DFT results

| Formula | Space group | Functional | Result |
|---|---|---|---|
| Ba2CBi | Cc | r²SCAN | computed minimum vertical gap between the valence and conduction bands 1.18 eV |
| Cd2SiTe4 | I-4 | HSE06 | computed minimum vertical gap between the valence and conduction bands 1.85 eV |
| Mg1 Na2 Si1 Te4 | Pc | HSE06 | computed minimum vertical gap between the valence and conduction bands 2.82 eV; computed band gap with SOC 2.57 eV; density 3.54 g/cm3; decomposition energy ΔEd (compound minus competing phases) 43 meV atom⁻¹ |
| Bi1 Cs2 S4 Y1 | P2/c | HSE06 | computed minimum vertical gap between the valence and conduction bands 3.38 eV; computed band gap with SOC 2.36 eV |
| Nb1 O4 Rb3 | P2₁3 | HSE06 | computed minimum vertical gap between the valence and conduction bands 5.11 eV; computed band gap with SOC 5.10 eV; density 3.81 g/cm3; decomposition energy ΔEd (compound minus competing phases) 14 meV atom⁻¹ |
| Ca2 O5 Y2 | R3̄m | HSE06 | computed minimum vertical gap between the valence and conduction bands 5.89 eV |
| CsCuTe | P4/nmm | HSE06+D3 | computed minimum vertical gap between the valence and conduction bands 1.21 eV; computed band gap with SOC 0.88 eV; density 6.17 g/cm3; decomposition energy ΔEd (compound minus competing phases) 55 meV atom⁻¹ |
| ordered Mg₀.₈Zn₀.₂O | Cmcm | HSE06 | computed minimum vertical gap between the valence and conduction bands 4.67 eV |